DFT results

## clean W(110) surface, surface W atom (bonded to 10 W, and to C and Co of the adsorbate; level with the adsorbate-free surface's top heavy atom) beside the adsorbed product of the step Co(C5H5)(CO)* → Co(C5H5)* + CO* (earlier: CoCp(CO)2 dissociates at its bond to CO), coverage 0.88 per nm²
RPBE ΔSCF on r2SCAN+rVV10 geometries results
remark: its lab check passed, but had no case like this; the product may have lower forms
E_B(W 4f7/2) (E_F = 0, calibrated to one experimental line): 31.29 eV
binding energy offset of the tungsten 4f7/2 photoemission peak from the substrate's own peak: -0.10 eV